According to HSE06 hybrid DFT, interstitial Cl in α-GeTe (R3m) (remark: the guest may have taken a host atom's site) has a distance from the Cl atom to its nearest neighbour, Ge (charge -1) of 2.30 Å.